{"compound": "HfZrGe2O8", "space_group": "I-4m2", "method": "DFT-PBEsol", "a [angstrom]": 6.677, "cell parameter along the c axis [angstrom]": 6.253, "D_calc [g/cm3]": 6.468, "mean nearest-neighbour distance [angstrom]": 1.811, "average nearest-neighbor distance around Ge (CN = 4) [angstrom]": 1.750}
{"compound": "LuAl3", "space_group": "P63/mmc, #194", "system": "(0001) slab, 9.2 Å film", "method": "PET-MAD-S 1.6 (machine-learned potential)", "surface energy γ [J m⁻²]": 1.3}
{"compound": "BiS2", "space_group": "C2/m", "system": "(001) surface, 4.4 Å film", "method": "PW91", "theoretical direct gap E_g,dir [eV]": 1.461}
{"compound": "NaBH4", "space_group": "P42/nmc", "system": "(001) surface, 11.6 Å film", "method": "DFT-PBEsol", "surface energy γ [J m⁻²]": 0.2}
{"compound": "PtHg4", "space_group": "Im-3m", "system": "Ni substituting for Pt, 1 in 5", "method": "DFT-PBEsol", "a [angstrom]": 6.206, "avg. dopant–NN distance (8 neighbors) [angstrom]": 2.619, "ΔV_atom/V_atom [%]": -1.848}
{"compound": "Y2TaNbO8", "space_group": "C2", "system": "neutral Nb-on-Y antisite (site 2 of 2), 24-atom cell, from the pure elements", "method": "DFT-r2SCAN", "remark": "doubtful: it includes the strain energy of another functional's geometry", "formation energy [eV]": 5.6}
{"compound": "Ge7Si5", "space_group": "R3, #146", "system": "As_{Si} (site 1 of 5), 1 in 10", "method": "AM05", "remark": "doubtful: it includes the strain energy of another functional's geometry", "substitutional energy [eV]": 0.4}
{"compound": "AlIn3As4", "space_group": "P-43m, #215", "method": "DFT-PBE", "average volume per atom [Å^3/atom]": 28}